| Crystal | Symmetry | System | Theory | Remark | WF [eV] |
|---|---|---|---|---|---|
| rhombohedral MgLaAu4Zn2 intermetallic | R-3m | (10-10)-oriented surface, 5.1 Å thick film | HSE06 | - | 3.67 |
| rhombohedral Au2AgZn4 intermetallic | R-3m | (0001)-oriented surface, 20.7 Å thick film | GAM | - | 4.02 |
| Ti2WB2 | P4/mbm | (100) surface, 6.0 Å film | HSE06 | - | 3.90 |
| tetragonal Y5RhAu4 intermetallic | P4/mmm | (1 1 0)-oriented surface, 10.0 Å thick film | PBEsol | - | 3.37 |
| tetragonal Ti4Nb3 intermetallic | I4/mmm | (1 1 0)-oriented surface, 9.2 Å thick film | r2SCAN | - | 4.56 |
| CF2Sc2 | - | neutral missing Sc atom (V_Sc) in a sheet, supercell size: 35 atoms | PBEsol | doubtful | 5.71 |
| tetragonal Ti5In4Al intermetallic | P4/mmm | (1 0 1)-oriented surface, 11.6 Å thick film | MS1 | - | 3.58 |
| Sc3Se | Cmcm | (001) surface, 8.5 Å film | HSE06 | - | 3.11 |
| tetragonal Rh2AgGa2 intermetallic | P4/mbm | (1 0 0)-oriented surface, 3.5 Å thick film | PBEsol | - | 4.28 |
| trigonal CoPdNi2 intermetallic | P3m1 | (11-20)-oriented surface, 3.9 Å thick film | HSE06 | doubtful: the run may have ended in a false, metastable or unconverged electronic or spin state | 4.41 |
| orthorhombic PdAl3 intermetallic | Pnma | (1 0 0)-oriented surface, 6.7 Å thick film | PBEsol | - | 4.13 |
| GaIn3SSe3 | - | substitutional Pb impurity at the Ga site (Pb_Ga) in a sheet, sublattice concentration 1/4 | PBEsol | - | 4.96 |
| Ag4Cu | C2/m | (100) surface, 9.4 Å film | PBEsol | doubtful: the k-mesh, or the interpolation on it, may be too coarse | 4.30 |
| Mg3Pd | - | (11-20) film, about 12 Å thick | rev-vdW-DF2 | - | 3.99 |
| orthorhombic iridium silicide Ir2Si | Pnma | (0 0 1)-oriented surface, 7.6 Å thick film | r2SCAN | - | 5.07 |
| monoclinic W5Mo4 intermetallic | C2/m | (1 0 0)-oriented surface, 9.4 Å thick film | r2SCAN | - | 4.02 |
| rhombohedral IrRh2CoAl4 intermetallic | R-3m | (10-10)-oriented surface, 3.6 Å thick film | PBEsol | - | 4.56 |
| tetragonal Ti2Ni2Sn intermetallic | P4_2/mnm | (1 0 0)-oriented surface, 6.7 Å thick film | LDA | - | 4.03 |
| HfTiAg2 | P4mm | (110) surface, 7.1 Å film | PBEsol | - | 4.30 |
| orthorhombic Al2CuGaHf3Rh2 | Amm2 | (0 1 0)-oriented surface, 6.2 Å thick film | r2SCAN+SOC | - | 4.23 |
| tetragonal Ti4Co5Ag intermetallic | P4/mmm | (1 1 0)-oriented surface, 8.4 Å thick film | HSE06 | - | 4.41 |
| tetragonal NbRuCu intermetallic | I4mm | (1 1 0)-oriented surface, 6.8 Å thick film | BEEF-vdW | - | 4.78 |
| rhombohedral Sc4Co2Cu intermetallic | R-3m | (0001)-oriented surface, 14.1 Å thick film | r2SCAN+rVV10 | - | 2.89 |
| ScPtSn | F-43m | (110) surface, 6.7 Å film | BEEF-vdW | - | 4.23 |